r2SCAN meta-GGA gives CrB-type ScSi (Cmcm) (partner: Cu(111), face: (0 0 1)) a work of adhesion to Cu(111) by r2SCAN of 2.14 J/m².